Computed values

With HISS+SOC, we obtain for orthorhombic Co4Hf2Si3Ge (Amm2) (remark: doubtful: it includes the strain energy of another functional's geometry) a formation energy referenced to the I4/mmm phases of Co2HfSi2 and Co2HfGe2 of 0.891 meV atom⁻¹.